Q: What does SCAN+rVV10 give for SrPd2Pb2 (P4/nmm)?
A: The cell volume per atom is 24.4 Å3/atom.

Task: estimate the EAM (force field) result for Co₂Fe₄Ti₇ (C2/m).
Answer: cell volume per atom 14.4 Å3/atom